{"formula": "amorphous SiO2 on amorphous InGaZnO4 (model 2)", "case": "Si atom (bonded to 1 H at 1.53 Å and 3 O at 1.58 to 1.60 Å; bonded to the added H; 3.4 Å into the amorphous SiO2 from the interface) at an O vacancy with added 2 H (charge +2; 1.1 Å into the amorphous SiO2 from the interface) in a stack", "xc": "PBEsol ΔSCF on HSE06 geometries", "remark": "atoms' shifts narrowly missed their lab check; one small model of the interface; the frozen core made Si's shifts 12% too large in test molecules", "core-level Si 2p binding-energy shift (relative to the same atom without the defect) [eV]": 1.54, "initial-state part of the Si 2p shift (relative to the same atom without the defect) [eV]": 1.78, "final-state (screening) part of the Si 2p shift (relative to the same atom without the defect) [eV]": -0.24}
{"formula": "Si0.75Ge0.25(001) with a pseudomorphic Si overlayer", "case": "Si atom (bonded to 4 Si at 2.36 to 2.37 Å; 2.5 Å from the defect's centre; 0.7 Å into the Si from the interface) at interstitial H (charge -1; 1.9 Å into the Si from the interface) in a stack", "xc": "PBEsol ΔSCF on HSE06 geometries", "remark": "atoms' shifts narrowly missed their lab check; one small model of the interface; the frozen core made Si's shifts 12% too large in test molecules", "core-level Si 2p binding-energy shift (relative to the same atom without the defect) [eV]": -0.30, "initial-state part of the Si 2p shift (relative to the same atom without the defect) [eV]": -0.30, "final-state (screening) part of the Si 2p shift (relative to the same atom without the defect) [eV]": 0.00}
{"formula": "Si(001) with an overlayer of SiO2", "case": "Si atom (bonded to 1 H at 1.61 Å and 3 Si at 2.33 to 2.38 Å; bonded to the added H; 2.2 Å into the Si from the interface) at B on Si's site with added H (charge 0; 3.5 Å into the Si from the interface) in a stack", "xc": "HSE06 ΔSCF", "remark": "atoms' shifts narrowly missed their lab check; one small model of the interface; the frozen core made Si's shifts 12% too large in test molecules", "core-level Si 2p binding-energy shift (relative to the same atom without the defect) [eV]": 0.68}
{"formula": "SiO2/GaN system (polar GaN orientations)", "case": "Si atom (bonded to 4 O at 1.58 to 1.69 Å; 2.3 Å from the defect's centre; 2.4 Å into the amorphous SiO2 from the interface at the N face (000-1) of GaN) at interstitial H (charge +1; 3.4 Å into the amorphous SiO2 from the interface at the N face (000-1) of GaN) in a stack", "xc": "HSE06 ΔSCF", "remark": "atoms' shifts narrowly missed their lab check; one small model of the interface; the frozen core made Si's shifts 12% too large in test molecules", "core-level Si 2p binding-energy shift (relative to the same atom without the defect) [eV]": 1.70}
{"formula": "Si(001) with an overlayer of Si3N4", "case": "Si atom (bonded to 4 Si at 2.35 to 2.42 Å; 2.3 Å from the defect's centre; 7.8 Å into the Si from the other interface) at a Si vacancy (charge -1; spin moment 1 μB; 9.3 Å into the Si from the interface) in a stack", "xc": "HSE06 ΔSCF", "remark": "atoms' shifts narrowly missed their lab check; one small model of the interface; the mean of any spin-split line; the frozen core made Si's shifts 12% too large in test molecules", "core-level Si 2p binding-energy shift (relative to the same atom without the defect) [eV]": -0.40}
{"formula": "4H-SiC", "sg": "P63mc", "case": "Ti on Si's site next to interstitial C, 4H polytype, charge -2, on the Si site with 4 C at 1.88 to 1.89 Å and the C site with 4 Si at 1.88 to 1.90 Å, atom: Si with 5 C at 1.85 to 1.95 Å, 1.9 Å from the defect", "xc": "r2SCAN ΔSCF", "remark": "such values missed their lab check; the frozen core may make Si's shifts 10 to 20% too large", "core-level Si 2p binding-energy shift (relative to the same site in the perfect crystal) [eV]": -1.26, "core-level Si 2p binding-energy shift (relative to the mean over Si's sites in the perfect crystal) [eV]": -1.24, "initial-state part of the Si 2p shift (relative to the same site in the perfect crystal) [eV]": -1.13, "final-state (screening) part of the Si 2p shift (relative to the same site in the perfect crystal) [eV]": -0.13}